compound; space group; system; method; result
Hf4MnFe3; P4/mmm; (110) surface, 4.4 Å film; PBEsol+SOC; E_vac − E_F 4.05 eV
MgAgBi; -; thin (110)-oriented layer, ≈12 Å thick, Ag → Hg substitution at the outermost Ag sites; DFT-PBEsol; near-Fermi-level density of states (DOS, window half-width ≈ 0.2 eV) 0.440 states/eV per atom